Bi₄TeS₂ (R3m) / PBEsol / total magnetic moment per atom: 0.00 μB/atom
HfNS (P-3m1) / r2SCAN / total magnetic moment per atom: 0.00 μB/atom